Computed values

At the DFT (LDA) level, tellurium replacing sulfur (next to 2 La and 4 Y) in rhombohedral La3Y5S8 in #166 (1 in 16) (remark: doubtful: it includes the strain energy of another functional's geometry) shows a ΔE_sub of 2.11 eV.